ωB97M-V without VV10//ωB97X-D3(BJ) run on gaseous BeO, name: beryllium monoxide (remark: not checked against measurements) finished: mean static electronic polarizability ⟨α⟩ = 3.97 Å³
ωB97M-V without VV10//ωB97X-D3(BJ) run on gaseous SeMe(vinyl), name: methyl(vinyl)selenium (remark: not checked against measurements) finished: mean static electronic polarizability ⟨α⟩ = 10.1 Å³
ωB97M-V without VV10//ωB97X-D3(BJ) run on gaseous PbMe4, name: tetramethyllead (remark: not checked against measurements) finished: mean static electronic polarizability ⟨α⟩ = 15.2 Å³
ωB97M-V without VV10//ωB97X-D3(BJ) run on gaseous In(SiMe3)Cl2, name: dichloro(trimethylsilyl)indium (remark: not checked against measurements) finished: mean static electronic polarizability ⟨α⟩ = 19.9 Å³
ωB97M-V without VV10//ωB97X-D3(BJ) run on gaseous TiCl2(NEt2), name: dichloro(diethylamido)titanium (remark: not checked against measurements) finished: mean static electronic polarizability ⟨α⟩ = 18.5 Å³
ωB97M-V without VV10//ωB97X-D3(BJ) run on gaseous Fe(OH), name: hydroxoiron (remark: not checked against measurements; a ground state's spin is unsure) finished: mean static electronic polarizability ⟨α⟩ = 7.51 Å³
ωB97M-V without VV10//ωB97X-D3(BJ) run on gaseous TaCl4(OMe), name: tetrachloro(methoxo)tantalum (remark: not checked against measurements) finished: mean static electronic polarizability ⟨α⟩ = 17.7 Å³
ωB97M-V without VV10//ωB97X-D3(BJ) run on gaseous IrH2, name: iridium dihydride (remark: not checked against measurements) finished: mean static electronic polarizability ⟨α⟩ = 5.78 Å³
ωB97M-V without VV10//ωB97X-D3(BJ) run on gaseous Zr(OiPr), name: isopropoxozirconium (remark: not checked against measurements) finished: mean static electronic polarizability ⟨α⟩ = 23.7 Å³
ωB97M-V without VV10//ωB97X-D3(BJ) run on gaseous ZnMe2(NH3), name: amminedimethylzinc (remark: not checked against measurements) finished: mean static electronic polarizability ⟨α⟩ = 10.0 Å³
ωB97M-V without VV10//ωB97X-D3(BJ) run on gaseous CoMe2, name: dimethylcobalt (remark: not checked against measurements) finished: mean static electronic polarizability ⟨α⟩ = 9.03 Å³
ωB97M-V without VV10//ωB97X-D3(BJ) run on gaseous Re(OH)2, name: dihydroxorhenium (remark: not checked against measurements; a ground state's spin is unsure) finished: mean static electronic polarizability ⟨α⟩ = 8.49 Å³